DFT results

compound & symmetry & system & theory & result & measured \\
\hline
Mg$_3$Ru$_2$In$_5$ & I4$_1$32, no. 214 & - & r2SCAN meta-GGA & density 5.98 g/cm³; energy above competing phases 34 meV/atom; cohesive energy 3.13 eV/atom; states at Fermi level 0.56 per eV per atom & - \\
Ba$_2$TiSiO$_6$ & R-3m, no. 166 & - & r2SCAN meta-GGA & density 5.97 g/cm³; cohesive energy 6.24 eV/atom & - \\
Ni$_3$Si (trinickel silicide) & Pm-3m, no. 221 & - & r2SCAN meta-GGA & density 8.15 g/cm³; energy above competing phases -19 meV/atom; cohesive energy 5.09 eV/atom; states at Fermi level 0.51 per eV per atom & density = 7.87 g/cm³ (cubic, calculated from X-ray lattice constants) \\
CuMn$_3$F$_8$ & C2/m, no. 12 & - & r2SCAN+U & density 4.20 g/cm³; energy above competing phases 80 meV/atom & - \\
C$_{14}$H$_6$N$_6$Se & P-1, no. 2 & - & r2SCAN+D4 & density 1.93 g/cm³; energy above competing phases 282 meV/atom & - \\
GaTiSbO$_6$ & P2$_1$2$_1$2$_1$, no. 19 & - & r2SCAN+rVV10 & density 5.82 g/cm³; energy above competing phases 2 meV/atom; cohesive energy 5.47 eV/atom & - \\
ZrNO4 & P21 & - & r2SCAN+rVV10 & density 3.85 g/cm³; energy above competing phases 63 meV/atom; cohesive energy 5.65 eV/atom & - \\
NbSbSe$_4$ & P-6m2, no. 187 & - & r2SCAN+rVV10 & density 6.00 g/cm³; energy above competing phases 190 meV/atom; cohesive energy 3.85 eV/atom; states at Fermi level 0.39 per eV per atom & - \\
MnCoNi$_2$Ge$_2$ & P3m1, no. 156 & - & r2SCAN meta-GGA & density 8.59 g/cm³; cohesive energy 4.39 eV/atom; states at Fermi level 0.347 per eV per atom & - \\
CuNiF8 & C2/m & - & r2SCAN meta-GGA & density 3.99 g/cm³; energy above competing phases 95 meV/atom; cohesive energy 2.92 eV/atom; states at Fermi level 0.49 per eV per atom & - \\
FeGa$_2$Al & P4$_2$/mnm, no. 136 & - & r2SCAN meta-GGA & density 5.98 g/cm³; cohesive energy 3.60 eV/atom & - \\
TaOsC & P3, no. 143 & - & r2SCAN meta-GGA & density 17.10 g/cm³; energy above competing phases 149 meV/atom; cohesive energy 8.21 eV/atom; states at Fermi level 0.40 per eV per atom & - \\
TiMoCo2Si2 & I-42d & - & r2SCAN+rVV10 & density 6.37 g/cm³; energy above competing phases 56 meV/atom; cohesive energy 5.65 eV/atom & - \\
MgFeCo2 & R-3m & - & r2SCAN meta-GGA & density 6.15 g/cm³; energy above competing phases 167 meV/atom; cohesive energy 3.90 eV/atom; states at Fermi level 0.66 per eV per atom & - \\
InAlNbTe$_5$ & P1, no. 1 & - & r2SCAN+rVV10 & density 5.57 g/cm³; energy above competing phases 42 meV/atom; cohesive energy 3.67 eV/atom; states at Fermi level 0.06 per eV per atom & - \\
La2NiInO6 & Pc & - & r2SCAN+U & density 7.11 g/cm³; energy above competing phases 30 meV/atom; states at Fermi level 0.04 per eV per atom & - \\
LiSrCuO$_2$ & Cm, no. 8 & - & r2SCAN meta-GGA & density 4.58 g/cm³; energy above competing phases 38 meV/atom; cohesive energy 4.54 eV/atom & - \\
BiCoGaO$_6$ & P321, no. 150 & - & r2SCAN+U+rVV10 & density 7.60 g/cm³; energy above competing phases 110 meV/atom & - \\
TiGaSn & Cmmm, no. 65 & NM calculation & r2SCAN meta-GGA & density 6.46 g/cm³; cohesive energy 3.68 eV/atom; states at Fermi level 0.692 per eV per atom & - \\
Cu$_5$InSe$_4$ & Pc, no. 7 & - & r2SCAN+rVV10 & density 6.32 g/cm³; energy above competing phases 46 meV/atom; cohesive energy 3.67 eV/atom; states at Fermi level 0.09 per eV per atom & - \\
InIrO & R-3, no. 148 & - & r2SCAN meta-GGA & density 11.94 g/cm³; energy above competing phases 100 meV/atom; cohesive energy 5.10 eV/atom; states at Fermi level 0.37 per eV per atom & - \\
IrAg & Pmmn & - & r2SCAN meta-GGA & density 15.95 g/cm³; energy above competing phases 41 meV/atom; cohesive energy 4.96 eV/atom; states at Fermi level 0.58 per eV per atom & - \\
ZnFeAl$_2$Te$_6$ & P1, no. 1 & NM calculation & r2SCAN+rVV10 & density 5.28 g/cm³; cohesive energy 3.08 eV/atom & - \\
SrGa$_2$S$_4$ (strontium thiogallate) & Ama2, no. 40 & - & r2SCAN meta-GGA & density 3.54 g/cm³; cohesive energy 4.12 eV/atom & - \\
RuIrO5 & P21/c & - & r2SCAN+U+rVV10 & density 8.42 g/cm³; energy above competing phases 81 meV/atom; states at Fermi level 0.25 per eV per atom & - \\
MnNi6Be3Si2 & P4/nmm & - & r2SCAN meta-GGA & density 6.79 g/cm³; energy above competing phases 26 meV/atom; cohesive energy 4.80 eV/atom; states at Fermi level 0.42 per eV per atom & - \\
Al$_2$RuO$_6$ & P-42$_1$m, no. 113 & - & r2SCAN meta-GGA & density 4.85 g/cm³; energy above competing phases 108 meV/atom; cohesive energy 5.53 eV/atom; states at Fermi level 0.22 per eV per atom & - \\
Pb$_5$SnO$_8$ & P2/m, no. 10 & - & r2SCAN+rVV10 & density 8.62 g/cm³; energy above competing phases 2 meV/atom; cohesive energy 4.37 eV/atom & - \\
orthorhombic I & Cmce & - & r2SCAN+rVV10 & density 5.14 g/cm³; energy above competing phases 1 meV/atom; cohesive energy 1.42 eV/atom & density = 4.94 g/cm³ (orthorhombic, 293 K), cohesive energy = 1.11 eV per atom (orthorhombic) \\
MoNi$_2$Si$_2$ & P2$_1$/c, no. 14 & - & r2SCAN meta-GGA & density 7.53 g/cm³; energy above competing phases 35 meV/atom; cohesive energy 5.33 eV/atom; states at Fermi level 0.39 per eV per atom & - \\
Sc2InN2 & P4/nmm & - & r2SCAN meta-GGA & density 5.37 g/cm³; energy above competing phases 17 meV/atom; cohesive energy 5.73 eV/atom; states at Fermi level 0.11 per eV per atom & - \\
SnIr$_2$O$_7$ & P2$_1$/c, no. 14 & - & r2SCAN+rVV10 & density 9.32 g/cm³; energy above competing phases 64 meV/atom; cohesive energy 4.98 eV/atom; states at Fermi level 0.23 per eV per atom & - \\